DFT results

Within r2SCAN+rVV10, MnCr2Se6 in C2/m is found to have a (ρλ)_max (worst transport axis) of 36.3 ×10⁻¹⁶ Ω m² and a spin polarization of the current of 35 %. Ag2La2Zn15 in R-3m was studied in r2SCAN, where its (ρλ)_max (worst transport axis) equals 20.9 ×10⁻¹⁶ Ω m². Ag5Bi2O6 in P-31m was studied in r2SCAN, where its (ρλ)_max (worst transport axis) equals 53.2 ×10⁻¹⁶ Ω m² and its spin polarization of the current equals -21 %. Within r2SCAN, CuMgRh2 in P4/mmm is found to have a (ρλ)_max (worst transport axis) of 8.34 ×10⁻¹⁶ Ω m² and a spin polarization of the current of 2 %.